{"formula": "MgAl2C2(10-11) (P-3m1)/LaFeO3(001) (Pnma) heterostructure, coincidence cell 2", "xc": "r²SCAN+rVV10 with HSE06 band edges", "VBO (film − the substrate) [eV]": 2.02, "CBO (film − the substrate) [eV]": 0.884}
{"formula": "film of WTe2(001) (Pmn21) on CdSe(110) (F-43m)", "xc": "r²SCAN+rVV10", "minimum distance across the interface d_min [Å]": 3.62, "potential step due to the interface dipole [eV]": -0.205}
{"formula": "film of AlSb(110) (F-43m) on Bi2In4S9(001) (P21/m)", "xc": "r²SCAN+rVV10", "work of separation per unit area [J/m^2]": 0.783, "minimum distance across the interface d_min [Å]": 2.24, "potential step due to the interface dipole [eV]": -0.313}
{"formula": "film of GaSb(110) (F-43m) on ScNbO4(110) (P2/c), coincidence cell 2", "xc": "r²SCAN+rVV10", "work of separation per unit area [J/m^2]": 0.424, "minimum distance across the interface d_min [Å]": 1.91, "potential step due to the interface dipole [eV]": 0.692}
{"formula": "PtTeSe/ZrNBr vdW heterojunction", "xc": "r²SCAN+rVV10 with HSE06 band edges", "CBO (top layer − the bottom layer) [eV]": -0.0690}
{"formula": "W0.75Mo0.25S2/WS2 vdW heterojunction", "xc": "r²SCAN+rVV10 with HSE06 band edges", "remark": "this method failed a lab check: barrier for holes", "VBO (bottom layer − the top layer) [eV]": 0.104}
{"formula": "La2Pd4Ge3As", "sg": "P4mm", "xc": "r²SCAN", "compression modulus [GPa]": 113}
{"formula": "Ag(001) on Hf-ended SrHfO3(101) (orthorhombic perovskite structure)", "xc": "r²SCAN+rVV10", "remark": "this method failed a lab check: a work of adhesion's change between two substrates", "interface separation energy [J/m^2]": 1.17, "adhesion work (no more than twice the surface energy of the metal) [J/m^2]": 1.17, "θc [deg]": 95.7}